the gas-phase reaction ReO3Me + H2O → ReO3(OH) + CH4 was studied in r2SCAN-D4//PBE0-D3(BJ) (remark: not checked against measurements), where its reaction enthalpy at 298 K equals -63.8 kJ/mol. A nickel interstitial defect (Ni_i) in wurtzite aluminum nitride (space group P6_3mc) (q = +2, spin state 2S = 2) was studied in PBEsol, where its distance from Ni to N (the 3 nearest N) equals 2.04 Å, its stretching force constant between Ni and N (the 3 nearest N) equals 5.6 eV/Å², its distance from Ni to Al (the 3 nearest Al) equals 2.22 Å, its stretching force constant between Ni and Al (the 3 nearest Al) equals 9.8 eV/Å², its distance from Ni to N (the 4th to 6th nearest N) equals 2.27 Å and its stretching force constant between Ni and N (the 4th to 6th nearest N) equals 0.2 eV/Å². Within HSE06 on r2SCAN geometries, an In atom (neighbours O at 2.11, 2.14, 2.16 and 2.21 Å; nearest metal In at 2.90 Å; 2.14 Å from the defect) with the most spin in its sphere at an O vacancy holding one H (charge 0; as H on metal; the missing O was bonded to 2 In and 1 Ga; nearest metals In at 2.0 Å, In at 2.1 Å, In at 3.4 Å, In at 3.5 Å and In at 3.7 Å) in In-Ga-O in the amorphous phase (In:Ga at. ratio 3:1) (remark: a learned potential made the glass; this form is never the stable one in HSE06) is found to have a net s spin on the atom (in its PAW sphere) of 0.097 electrons, a net p spin on the atom (in its PAW sphere) of 0.064 electrons and a net d spin on the atom (in its PAW sphere) of 0.010 electrons. Within r2SCAN, a Ga atom (neighbours O at 1.78, 1.81 and 1.81 Å; H at 1.88 Å; nearest metal In at 3.06 Å; 1.88 Å from the defect) at an O vacancy holding two H (charge +1; as H2; the missing O was bonded to 1 In and 2 Ga; nearest metals Ga at 1.9 Å, Ga at 2.2 Å, In at 2.4 Å, Ga at 3.3 Å and Ga at 3.6 Å) in amorphous In-Ga oxide (In:Ga = 1:5) (remark: not checked against measurements; a learned potential made the glass; this method's Ga and In couplings were 30 to 70% too small in two measured radicals; the isotropic part lacks core polarization; this form is never the stable one in HSE06) is found to have an isotropic ⁶⁹Ga hyperfine coupling of 212 MHz, a principal ⁶⁹Ga hyperfine value (smallest in size) of 187 MHz, a principal ⁶⁹Ga hyperfine value (middle in size) of 193 MHz and a principal ⁶⁹Ga hyperfine value (largest in size) of 255 MHz. Within r2SCAN on r2SCAN+rVV10 geometries, an unsupported monoclinic θ-Al2O3(100) film (C2/m, 2 cation layers) (bare slab, Miller indices for a 11.8 × 2.9 × 5.6 Å cell) (remark: not checked against measurements) is found to have a surface energy (mean of both faces) of 0.74 J/m², an energy relative to the bulk α (corundum, R-3c) phase of 432.7 meV per cation, an energy of the crystal that it was cut from relative to the bulk α (corundum, R-3c) phase of 54.6 meV per cation and a magnitude of the difference between its faces' vacuum levels of 0.01 eV. TiO2:Y,Mo (rutile, 2 Y_Ti + 1 Mo_Ti in 8 f.u.) (Imm2 symmetry, lowest in energy of the configurations tested, zero-stress cell, axes as in ideal rutile (a ≤ b), single domain at constant strain and 0 K) was studied in PBEsol (remark: the same calculation in r2SCAN+rVV10 missed its lab check; the cell is polar, so this may be a frozen ferroelectric's response; undoped rutile TiO2 comes out much too soft), where its lowest principal static permittivity equals 17.6, its middle principal static permittivity equals 35.9 and its highest principal static permittivity equals 74.7. Within ωB97M-V//ωB97X-D3(BJ), gaseous MoCl3(NCMe)2⁺ (triplet, cation of: bis(acetonitrile)trichloromolybdenum) (remark: the singlet is spin-contaminated, so the true gap is probably about twice this) is found to have an electronic energy of the singlet relative to the triplet of 0.35 eV. Within RPBE//r2SCAN+rVV10, the reaction AsH* → As* + H* (decomposition of an adsorbed fragment; the group's H moves to a surface Si atom that is three or more bonds from its site) bridging neighbouring atoms of two dimers in one row (Si and Si) on otherwise clean silicon (001)-(2×1) surface (in-plane supercell area 2.36 nm²) (remark: r2SCAN+rVV10 missed its lab check on barriers; the path was followed in a higher electronic state; the reference surface relaxed to a lower form) is found to have an activation barrier of 1.19 eV and a reverse barrier of 1.83 eV.